DFT results

Compound & Case & Functional & Remark & Nuclear quadrupole coupling constant C_Q of ¹⁷O [MHz] \\
\hline
a-InGaZnO$_4$ at a low density of 5.53 g/cm³ & O atom (bonded to 3 In at 2.11 to 2.13 Å), undefected host, quenched structure no. 7 & LAK on r²SCAN geometries & such values missed their lab check; a learned potential made the glass & 4.87 \\